First-principles data

- Sb substitution for Si at the (113) TB of C54 TiSi2, most stable site, one solute atom per 0.72 nm², with a the shortest axis and c the longest: r2SCAN distance from the Sb solute to the nearest Ti atom 2.77 angstrom, distance from the Sb solute to the nearest Si atom 2.79 angstrom, net atomic charge of the Sb solute (Bader) -0.43 e, Voronoi volume VV of solute Sb 17.4 Å^3